Simulation summary

formula	symmetry	case	observed	method	remark	result
C5Cl8F4N2O	C2/c	-	-	r2SCAN+rVV10	-	ρ 2.265 g/cm^3; mean nearest-neighbour distance 1.569 Å; cell length a 12.37 Å; lattice constant b 13.68 Å; length of lattice vector c 8.056 Å; conventional-cell β 94.10 deg
Cu6BiSn	P-6m2	-	-	HSE06	-	E_f 0.02 eV per atom
Mg2Cd2S3Se	R3m	with the lattice vectors of Mg2Zn2S3Se	-	r2SCAN	-	onset energy of strong light absorption (abs. coeff. 10/μm) 4.189 eV; spectral reflectance at 589 nm 16.13 %; real part of the complex refractive index at 589 nm 2.342; 589 nm extinction coefficient 0.000; real part of the complex refractive index at 193 nm 2.713; 193 nm extinction coefficient 1.490
CaPbSeO6	P312	-	-	PBEsol	-	CBM effective mass 0.38 mₑ
Cu2BiAlSe4	I-42m	-	-	HSE06	-	computed band gap 0.87 eV
LiC12	-	freestanding sheet	-	r2SCAN	-	E_f -0.12 eV per atom
AgCu4NiSn2	Pmm2	-3% [010] uniaxial strain, lateral dimensions fixed	-	r2SCAN	-	DOS within ~0.2 eV of EF 0.323 states/eV per atom; energy relative to the unstrained structure 7.937 meV atom⁻¹; applied uniaxial stress (σ > 0 for tension) -5.880 GPa
CsKMgPb	Amm2	-	-	PBEsol	-	E_f -0.13 eV per atom
Zn2ScPd3	P4/mmm	-	-	BEEF-vdW	-	frequency of the lowest Γ-point optical mode (negative values denote imaginary frequencies) 77.54 1/cm
NaScAg2Cl6	R3	at 6 GPa	-	evGW0@PBEsol	-	computed lowest direct band-gap energy E_dir 5.861 eV
Sc3Pt2Ag	P4/mmm	-	-	r2SCAN	-	DOS within ~0.2 eV of EF 0.594 states/eV per atom; GH 43.22 GPa; Young's modulus (Voigt–Reuss–Hill average) 115.8 GPa; elastic tensor component C11 173.2 GPa; elastic tensor component C12 104.3 GPa; elastic tensor component C13 92.08 GPa
Ba4SnF10	I4/m	-	-	HSE06	doubtful	direction-averaged hole mass mh (harmonic mean) 5.678 mₑ
dolomite-type MgCdC2O6	R-3	-1.5% uniaxial strain along [11-20]	-	r2SCAN	doubtful	direction-averaged hole mass mh (harmonic mean) 2.633 mₑ
orthorhombic perovskite BaTiO3	-	-	BaTiO3 (P4mm): electron mass = 6.5 m_e	PBEsol	-	CBM effective mass 0.68 mₑ
V5MnFe4	P4/mmm	(001)-plane biaxial strain: +1.5%	-	CHGNet 0.3.0 (machine-learned potential)	-	V/N 12.0 Å³ per atom
Mg2SiO4	I-42d	-	-	PBEsol	-	CBM effective mass 0.40 mₑ
CoNi2	C2/m	-1% uniaxial strain along [010]	-	PBEsol	-	V/N 10.3 Å³ per atom
Rh4Cu2In2BC	I4/mmm	+4.5% shear, axes [110] and [001]	-	AM05	-	computed band gap 0.00 eV
B2Al3As4Sb	Imm2	-	-	r2SCAN	-	V/N 20.2 Å³ per atom
NiTaNb2W4	C2/m	(001)-plane biaxial strain: -2%	-	r2SCAN	-	maximum distance from Ta to its first-shell neighbors 2.791 Å; strain along the (001) plane normal 1.985 %
Cu2Sn3ZnO6	P4mm	-	-	LDA	-	DOS within ~0.4 eV of EF 0.271 states/eV per atom
CaCu3O4	Cmmm	-1.5% uniaxial strain along [010], other dimensions held	-	r2SCAN+D3(BJ)	-	net magnetization 0.12 Bohr magnetons per atom
SrFe7O12	Im-3	-	-	AM05	-	computed band gap 0.00 eV
UPt4Cu	F-43m	-	-	HSE06	-	computed band gap 0.00 eV
Pt5Ru2Al7	Cmmm	-	-	r2SCAN	-	E_f -1.00 eV per atom
Al7P5As2	R3m	-	-	MACE-MPA-0 (machine-learned potential)	-	GH 41.11 GPa; Young's modulus (Voigt–Reuss–Hill average) 107.3 GPa; elastic tensor component C11 156.4 GPa; elastic tensor component C12 64.34 GPa; elastic tensor component C13 53.88 GPa; elastic tensor component C33 170.3 GPa
Y5Se4S	I4/mmm	-	-	HSE06	-	computed band gap 0.00 eV
Rb2MgHgF6	Fm-3m	-	-	PBEsol	-	CBM effective mass 0.56 mₑ
CdHg2Zn2Se5	R3m	R3m order with 12% unlike pairs	-	r2SCAN	-	ρ 6.479 g/cm^3; mean nearest-neighbour distance 2.545 Å; cell length a 4.209 Å; length of lattice vector c 104.2 Å
TaSe5	Cmcm	-0.5% biaxial strain in the (100) plane	-	HSE06+D3(BJ)	-	DOS within ~0.4 eV of EF 0.256 states/eV per atom; energy relative to the unstrained structure 0.304 meV atom⁻¹; mean in-plane stress σ∥ (positive = tensile) -0.436 GPa
AgLi2LaBi2	P-3m1	with the lattice vectors of NaLi2LaBi2	-	M08-HX	-	computed band gap 2.71 eV
CuRu4Ni3	P2/m	-	-	r2SCAN	-	ρ 10.85 g/cm^3; mean nearest-neighbour distance 2.542 Å; cell length a 4.514 Å; lattice constant b 2.599 Å; length of lattice vector c 8.510 Å; conventional-cell β 99.14 deg